{"compound": "clean W(110)", "system": "reaction [C6H5N]H* + Al(iBu)3 → [C6H5N]Al(iBu)2* + isobutane (Al(iBu)3 = triisobutylaluminium) at a full inhibitor layer of aniline (bound by aniline → C6H6N* + ½ H2; 2.7 per nm²), in-plane cell area 1.48 nm², pressure of the gas 10 Pa", "method": "transition-state theory on r2SCAN+rVV10", "remark": "not checked against measurements; with estimated vibrations", "log10 of the net turnover frequency in s⁻¹ at 150 °C, neglecting competing reactions": -0.4, "log10 of the net turnover frequency in s⁻¹ at 250 °C, neglecting competing reactions": 0.6, "log10 of the net turnover frequency in s⁻¹ at 350 °C, neglecting competing reactions": 0.0}
{"compound": "amorphous HfO2 with 6.7 OH per nm²", "system": "reaction Hf(NMe2)4 → HfC8H24N4(H)* (in which the surface's O-H bond parts, with what it took from the surface in brackets; Hf(NMe2)4 = tetrakis(dimethylamido)hafnium) at a full inhibitor layer of CF3C2H4SH (bound by CF3C2H4SH + OH* → C3H4SF3* + H2O; 3.3 per nm²), 1.19 nm² cell, gas at 10 Pa", "method": "transition-state theory on r2SCAN+rVV10", "remark": "not checked against measurements; from a constrained structure, not a true saddle; one patch of a glass that a learned potential made; the product can fall back, so it assumes a further step that takes 1 s; with estimated vibrations", "log10 of the net turnover frequency in s⁻¹ at 150 °C, neglecting competing reactions": -4.9, "log10 of the net turnover frequency in s⁻¹ at 250 °C, neglecting competing reactions": -7.9, "log10 of the net turnover frequency in s⁻¹ at 350 °C, neglecting competing reactions": -10.0}